Calculated properties

Compound & Space group & Case & Theory & Result \\
\hline
sodium metagallate & I$\bar{4}$2d, #122 & - & r²SCAN & maximum thickness-extensional electromechanical coupling k_t² 9.4 %; highest longitudinal piezoelectric charge constant 16.9 pC/N; piezoelectric coefficient e$_{33}$ along the direction of its maximum 0.96 C/m2; largest thin-film transverse piezoelectric coefficient e31,f 1.56 C/m2; maximum longitudinal piezoelectric voltage coefficient 190.8 mV m/N; (e$_{31}$,f²/ε)_max 30.3 GPa \\
mercury(II) iodate & P3, #143 & - & r2SCAN+rVV10 & theoretical E$_{gap}$ 3.2 eV \\
RbHfSe2 & R-3m & - & r2SCAN+rVV10 & enthalpy of formation -1.5 eV atom⁻¹ \\
CuZn3 & Pnma & - & a learned potential, quasi-harmonic to first order, on a structure that the potential relaxed and DFT didn't & MLIP-predicted CLTE at T = 300 K, averaged over the three axes 21.4 ×10⁻⁶ K⁻¹; thermodynamic Grüneisen parameter at 300 K computed with a machine-learned interatomic potential 2.12; MLIP-predicted isochoric thermal pressure coefficient at 300 K 6.19 MPa/K; α$_{a}$(300 K) from a machine-learned interatomic potential 23.7 ×10⁻⁶ K⁻¹; coefficient of thermal expansion in the b direction at 300 K calculated with a machine learning interatomic potential 18.3 ×10⁻⁶ K⁻¹; α$_{c}$ (300 K, MLIP) 22.2 ×10⁻⁶ K⁻¹ \\
Ba1 Ge1 H1 & Cmcm, #63 & - & r2SCAN+rVV10 & width of the transparency window above the lowest plasmon 0.54 eV; energy width of the hyperbolic regime 0.61 eV; CIELAB chroma 10; lightness L* 59; redness (a*) 0.00; b* value -10 \\
As1 P1 Pd1 & Cc, #9 & - & r2SCAN+rVV10 & static k value 22 \\
Co3 Nb3 Sb4 & I$\bar{4}$3d, #220 & element: Sb & a learned potential, harmonic, on a structure that the potential relaxed and DFT didn't & lowest Γ-point optical phonon frequency from a machine-learned potential (negative if imaginary) 61 1/cm; highest Γ-point phonon frequency without LO-TO splitting (machine-learning potential) 327 1/cm; minimum phonon frequency over cell-doubling q-points with a machine-learned interatomic potential (negative values denote imaginary frequencies) 49 1/cm; largest imaginary phonon frequency from a machine-learning potential (given as negative, 0 if none) 0 1/cm; highest phonon frequency from a machine-learned interatomic potential 328 1/cm; average phonon frequency from a machine-learning interatomic potential 168 1/cm \\
Li1 Sb2 Sn1 & P4/mmm, #123 & - & r2SCAN+rVV10 & V/N 25 Å³/atom \\